Formula	Space group	Method	Remark	ΔH_mix relative to Ta3GaN (Cmcm) and Nb3GaN (Cmcm) [meV atom⁻¹]
Ta3Nb3Ga2N2	Cm	r2SCAN+SOC	doubtful: it includes the strain energy of another functional's geometry	-4.595